W(110) (clean surface), bis(tert-butylimido)bis(dimethylamido)molybdenum adsorbed on a full inhibitor layer of ethanol (bound by EtOH → C2H5O* + ½ H2; 6.7 per nm²), 1.48 nm² cell by rev-vdW-DF2//r2SCAN+rVV10 (remark: not checked against measurements) -> E_ads of the molecule (negative = bound) -0.71 eV
gas-phase dissociative electron attachment e⁻ + AlMe2(NMe3) → AlMe(NMe3) + CH3⁻ by CCSD(T)//ωB97X-D3(BJ) (remark: not checked against measurements) -> 0 K thermochemical limit for the reaction 2.26 eV
amorphous HfO2 with 6.7 OH per nm², reaction O-H* + HfCp2Me2 → O-Hf(C5H5)2Me* + CH4 (HfCp2Me2 = bis(cyclopentadienyl)dimethylhafnium) at a full inhibitor layer of bis(dimethylamino)dimethylsilane (bound by SiMe2(NMe2)2 + H* → SiC4H12N* + C2H7N; 1.7 per nm²), less one molecule per cell,, 1.19 nm² cell, gas at 10 Pa by transition-state theory on HSE06-D3(BJ)//r2SCAN+rVV10 (remark: not checked against measurements; one patch of a glass that a learned potential made; with estimated vibrations) -> log10 of the net rate per site in s⁻¹ at 150 °C, ignoring competing reactions -2.7, log10 of the net rate per site in s⁻¹ at 250 °C, ignoring competing reactions -1.0, log10 of the net rate per site in s⁻¹ at 350 °C, ignoring competing reactions -1.3
cleavage of the V–O bond by HCl in water for the VO(OH)2-OVO(OH)2 cluster model of V2O5, 3 further explicit waters, etchant at 1 mol/L, its parts already together, a path on which the metal first binds the new group by ωB97M-V/C-PCM//B3LYP-D4 (remark: this method missed its lab check; includes the metal's uptake of water; the metal may hold too few waters; forms with a further bridge, which can be much lower, were left out) -> ΔG(separated reactants → reactant complex) at 25 °C 27.9 kJ/mol, relative Gibbs energy of TS1 (V-Cl bond forming and H transfer, 25 °C, separated reactants taken as zero) 53.5 kJ/mol, Gibbs free energy of the intermediate (bond intact, new non-water ligand on the metal) relative to the separated reactants at 25 °C 45.5 kJ/mol, G(TS2) − G(separated reactants) for the V–O bond-breaking step at 25 °C 49.7 kJ/mol, ΔG of the product complex vs. separated reactants (25 °C) 33.1 kJ/mol
Ruddlesden-Popper phase Ba3Hf2O7, stress-free, space group I4/mmm, the ideal Ruddlesden-Popper cell's axes a ≤ b by PBEsol on r2SCAN+rVV10 geometries (remark: not checked against measurements) -> mean Born dynamical charge of barium in the a direction 2.64 e, mean barium dynamical effective charge along the b axis 2.64 e, site-averaged BEC of Ba along c 2.90 e, mean Born dynamical charge of hafnium in the a direction 5.76 e, mean hafnium dynamical effective charge along the b axis 5.76 e, site-averaged BEC of Hf along c 5.38 e
gas-phase reaction YMe3 → YMe2 + Me by ωB97M-V//PBE0-D3(BJ) (remark: not checked against measurements) -> bond strength as the dissociation enthalpy at T = 298 K 280.5 kJ/mol, reaction Gibbs energy, ΔrG, at T = 298 K and p = 1 bar 239 kJ/mol, reaction Gibbs energy, ΔrG, at T = 500 K and p = 1 bar 209 kJ/mol, reaction Gibbs energy, ΔrG, at T = 700 K and p = 1 bar 180 kJ/mol
Hf0.5Zr0.5O2 with the monoclinic P21/c structure, Al acceptors on 6.25% of the cation sublattice, O-site vacancies (1.56%) providing charge compensation, stress-free, one quasi-random Hf15Zr15Al2O63 cell by HSE06 on r2SCAN+rVV10 geometries (remark: not checked against measurements) -> calculated band gap (counting any defect levels) 5.3 eV
aqueous cleavage of the Ga-N bond of [Ga(OH)3-NH2]⁻ (a cluster model of GaN in an alkali) by HF with H3O⁺, 3 further explicit waters, etchant at 1 mol/L, its parts already together, a path on which the metal first binds the new group by LC-ωPBE-D3(BJ)/SMD//B3LYP-D4 (remark: this method missed its lab check; the metal has fewer neighbors than in many solids, so may react far more easily than its film; the metal may hold too few waters; ωB97M-V's barriers on metals are below measured ones) -> Gibbs free energy barrier at 25 °C (largest rise from the reactants or any preceding minimum) 38.2 kJ/mol, decadic logarithm of the Eyring–Polanyi rate per bond in s⁻¹ at 25 °C with the pre-formed etchant complex at 1 mol dm⁻³ 6.1